Simulation summary

[HISS] N_O in amorphous Ga-Zn oxide (Ga:Zn = 5:1), O site originally coordinated by three Ga atoms at 1.84, 1.86 and 2.01 Å (remark: a learned potential made the glass; not checked against measurements, and a related check on crystals missed; a single hole may be bound too weakly; one site in one model; may include the glass's own relaxation; includes a lasting rearrangement of the glass): transition level below conduction band (+1/0) = 2.56 eV, transition level above valence band (+1/0) = 1.99 eV
[rev-vdW-DF2] the reaction Ru(cymene)(chd)* + O* → Ru(cymene)* + cyclo[CH(O)CH2CH2CHCHCH]* on Ru(10-15) precovered with 5.9 O per nm², 1.69 nm² cell, chd: 1,3-cyclohexadiene, cymene: p-cymene (remark: this method missed its lab check on clean surfaces' barriers; the barrier may be far too high, as the path may not begin at the reactant's lowest pose; the layer rearranges into a higher form than its reference, and a lower one may exist; the search may have missed a lower arrangement of the layer; a lower path, on which other bonds change too, may exist; the clean surface was searched harder than the layer; an earlier saddle may be higher; the clean surface's cell may differ in width; the clean surface's value is doubtful): energy of the transition state less that on the clean surface, both relative to the gas = 3.83 eV
[r2SCAN] Si_Hf at the (011) twin boundary in monoclinic HfO2, substituting on the most compressed Hf site, charge 0, one solute atom per 1.13 nm² (remark: not checked against measurements): segregation energy from a substitutional site in bulk HfO2 (negative if bound) = -0.49 eV
[PBEsol] Rh in Fm-3m, adsorbed atomic Cl on the (111) surface, unreconstructed, with the B step (close-packed, with a triangular microfacet), on the vicinal (332) surface with terraces 12.3 Å wide, one Cl per 8.0 Å of step, with Cl at the step, bonded to 1 Rh of the step's edge (remark: not checked against measurements; on a coarse k-mesh; may be a saddle): energy above its best site at the step = 0.53 eV
[RPBE//r²SCAN+rVV10] hydroxylated rutile SnO2(110), with 4.7 terminal OH and 4.7 bridging OH per nm², after replacing 4.7 OH per nm² by Br, reaction OH(surface) + 1/2 Br2(g) → Br(surface) + 1/2 O2(g) + 1/2 H2(g), 1.29 nm² cell (remark: not checked against measurements; sensitive to the slab's thickness): mean reaction energy (from zero up to this coverage) = 1.74 eV
[HSE06 on r²SCAN geometries] amorphous ternary oxide containing indium and zinc in a mole ratio of 1 to 5, O atom (bonded to 4 Zn; 3.14 Å from the defect) at an O vacancy (charge +2; the missing O was bonded to 2 In and 2 Zn; nearest metals In at 2.4 Å, In at 2.5 Å, Zn at 2.6 Å, Zn at 2.6 Å and Zn at 3.4 Å) (remark: such values missed their lab check; a learned potential made the glass): quadrupole coupling C_Q of ¹⁷O = -2.38 MHz
[HSE06] Al2O3/4H-SiC(0001), O atom (bonded to 3 Al at 1.76 to 1.94 Å; 5.4 Å from the defect's centre; 2.9 Å into the amorphous Al2O3 from the interface at the Si face (0001) of 4H-SiC) at interstitial H (charge +1; 4.0 Å into the amorphous Al2O3 from the interface at the Si face (0001) of 4H-SiC) in a stack (remark: one small model of the interface): intrinsic-atomic-orbital (IAO) charge of O (ground state) = -0.89 e
[binary-encounter-Bethe (BEB) theory on G0W0 levels//ωB97X-D3(BJ)] gaseous IrHCl, name: chlorohydridoiridium (remark: not checked against measurements): peak total electron-impact ionization cross section = 11.4 Å², electron energy at the peak of the ionization cross section = 68 eV
[r²SCAN+rVV10] fluorinated β-Ga2O3(010), with 11.6 F per nm², top Ga atom (originally bonded to 3 F and 2 O) carrying 3 dmae (the surface has 3 F fewer; dmae = 2-dimethylaminoethoxide), 1.37 nm² cell (remark: a state may be metastable; crowded by its periodic images; the surface is metastable, as it has a lower form): Bader charge of the Ga atom = 2.06 e, total Bader charge of the ligands = -1.55 e, outward displacement of the Ga atom = 0.09 Å, length of the Ga atom's shortest bond to the surface = 1.90 Å, number of the Ga atom's remaining bonds to the surface = 3
[RPBE//rev-vdW-DF2] CH3CH(CH2)N adsorbed on the Co/Si-terminated CoSi2(110) surface (remark: the same calculation in rev-vdW-DF2 missed its lab check): formation energy (against CH4(g), NH3(g) and H2(g)) = 3.17 eV
[r2SCAN] cubic ZnS, Vac_S–Vac_S, charge +2, atom: Zn with 2 S at 2.41 to 2.50 Å and 2 Zn at 2.69 to 2.75 Å, part of the defect: Bader charge of Zn (ground state) = 0.39 e, change in the Bader charge of Zn (from the perfect crystal) = -0.55 e
[PBE0-D3(BJ) on r²SCAN+rVV10 geometries] amorphous phase of Ta3N5, reaction Ta-N + H2 → Ta-H + H-N of one molecule with one Ta-N bond, one scissile bond of 2.2 Å chosen for a low-energy transition state and product, 6 N around the attacked Ta, 3 Ta around the leaving N at 94° and 172° to the scissile bond (remark: a learned potential made the glass): computed gap of the cell at Γ (before the molecule comes) = 2.97 eV, computed gap of the cell at Γ (with the molecule beside it, before it reacts) = 2.99 eV